{"compound": "Ge_Ga near the Al2O3/cation-terminated In0.5Ga0.5As(001) interface", "system": "3.6 Å from interface 1 into the In0.5Ga0.5As, whose upper (001) face is cation-terminated and abuts Al2O3", "method": "HISS", "remark": "one site in one model; one charge is only metastable; the same calculation in HSE06 missed its lab check", "Fermi level position above the In0.5Ga0.5As VBM where the stable charge state changes between +1 and 0 [eV]": 1.40}